According to r2SCAN+rVV10, a shorted PbZr₀.₅Ti₀.₅O₃-based FeCAP (P4mm phase, (001) orientation) with Cu(001) electrodes (16 cation planes thick, ending in (Zr,Ti)O2 below and PbO above, ordered alloy, fcc Cu strained to fit the film, single domain, polarized away from the top interface, planes counted from the interface that the polarization points away from) (remark: not checked against measurements; an interface reacted) has a DOS(EF) of cation plane 1 of 0.051 per eV per cation, a DOS(EF) of cation plane 2 of 0.018 per eV per cation, a DOS(EF) of cation plane 3 of 0.0016 per eV per cation, a DOS(EF) of cation plane 4 of 0.00052 per eV per cation, a DOS(EF) of cation plane 5 of 7.1e-05 per eV per cation and a DOS(EF) of cation plane 6 of 2e-05 per eV per cation.
At the r2SCAN+rVV10 level, a wurtzite Al₀.₆₇Sc₀.₃₃N(0001) thin-film capacitor with its top and bottom Mo(110) electrodes shorted together (8 cation planes thick, ordered alloy with zigzag chains of the rarer cation, bcc Mo strained to fit the film, abrupt single-domain model, with W in place of the metal of the electrode's first plane at its top interface, polarized away from the top interface, planes counted from the interface that the polarization points away from) (remark: not checked against measurements) shows a DOS(EF) of cation plane 1 of 0.050 per eV per cation, a DOS(EF) of cation plane 2 of 0.0052 per eV per cation, a DOS(EF) of cation plane 3 of 0.00067 per eV per cation, a DOS(EF) of cation plane 4 of 0.00011 per eV per cation, a DOS(EF) of cation plane 5 of 0.00024 per eV per cation and a DOS(EF) of cation plane 6 of 0.0013 per eV per cation.
According to r2SCAN+rVV10, a shorted capacitor of wurtzite Al0.67Sc0.33N (0001) between Ta-ended TaN(111) electrodes (8 cation planes thick, ordered alloy with zigzag chains of the rarer cation, rock-salt TaN strained to fit the film, abrupt single-domain model, polarized from bottom to top, with one N vacancy in the outermost layer at the top interface, one per 55 Å², neutral cell, planes counted from the interface that the polarization points away from) (remark: not checked against measurements; the electrode is strained by up to 5.4%; an electrode reconstructed) has a DOS(EF) of cation plane 1 of 0.044 per eV per cation, a DOS(EF) of cation plane 2 of 0.0045 per eV per cation, a DOS(EF) of cation plane 3 of 0.00061 per eV per cation, a DOS(EF) of cation plane 4 of 0.00013 per eV per cation, a DOS(EF) of cation plane 5 of 0.00042 per eV per cation and a DOS(EF) of cation plane 6 of 0.0036 per eV per cation.
At the r2SCAN+rVV10 level, a shorted capacitor of wurtzite Al0.67Sc0.33N (0001) between Pt(111) electrodes (8 cation planes thick, ordered alloy with zigzag chains of the rarer cation, fcc Pt strained to fit the film, abrupt single-domain model, polarized from bottom to top, with one N vacancy in the layer of cation plane 4 from the bottom, one per 55 Å², neutral cell, planes counted from the interface that the polarization points away from) (remark: not checked against measurements) shows a DOS(EF) of cation plane 1 of 0.020 per eV per cation, a DOS(EF) of cation plane 2 of 0.0037 per eV per cation, a DOS(EF) of cation plane 3 of 0.00051 per eV per cation, a DOS(EF) of cation plane 4 of 0.00017 per eV per cation, a DOS(EF) of cation plane 5 of 0.00030 per eV per cation and a DOS(EF) of cation plane 6 of 0.00061 per eV per cation.